Q: What does r2SCAN+rVV10 with HSE06 band edges give for Si (110) (Fd-3m) covered by MgF2 (110) (P42/mnm)?
A: The VBO (MgF2 − Si) is -6.03 eV and the CBO (MgF2 − Si) is 2.49 eV.

Q: What does DFT-r2SCAN give for orthorhombic Zr12O13 [#38]?
A: The enthalpy of formation is -3.0 eV/atom.

Q: What does r2SCAN+rVV10 give for P42/mnm RuO2(100) on Im-3m V(110)?
A: The W_sep is 6.05 J m-2, the shortest nearest-neighbor distance across the interface is 1.85 Å and the work function of RuO2 minus that of V is 0.807 eV.

Task: estimate the r2SCAN+rVV10 result for Fd-3m Si(100) on Fm-3m MgSe(100).
Answer: W_sep 0.826 J m-2, shortest nearest-neighbor distance across the interface 2.72 Å and interfacial dipole shift 1.33 eV

Task: estimate the r2SCAN+rVV10 with HSE06 band edges result for FeCo (110) (Pm-3m)/BaZrO3 (100) (Pm-3m) (remark: this method failed a lab check: a barrier's change between two metals on one substrate).
Answer: φ_Bn 1.44 eV and φ_Bp 3.24 eV

Q: What does r2SCAN+rVV10 give for CdTe (111)B (F-43m) deposited on SnSe (100) (Pnma)?
A: The W_sep is 0.474 J m-2, the shortest nearest-neighbor distance across the interface is 2.75 Å and the interfacial dipole shift is 0.617 eV.

Task: estimate the r2SCAN+rVV10 result for F-43m AlP(110) on Pm-3m LaAlO3(110).
Answer: W_sep 2.09 J m-2, shortest nearest-neighbor distance across the interface 1.82 Å and interfacial dipole shift 2.00 eV

Q: What does r2SCAN+rVV10 with HSE06 band edges give for Fm-3m SrF2(110) on Pm-3m KZnF3(110)?
A: The VBO (SrF2 − KZnF3) is -1.29 eV and the CBO (SrF2 − KZnF3) is 1.41 eV.